{"compound": "Mn2CoZn", "space_group": "No. 99", "system": "P = 10 GPa", "method": "r2SCAN", "DOS near EF (about ±0.2 eV) [states/eV per atom]": 0.696, "Fermi velocity averaged over the Fermi surface [10⁵ m/s]": 2.190, "degree of spin polarisation around EF [%]": 39.89, "maximum local spin moment [μB]": 3.305}